SnPtSe4 in No. 164, W replacing Sn, 1 in 4 | optB88-vdW | density of states within about 0.4 eV of the Fermi level: 0.342 states/eV per atom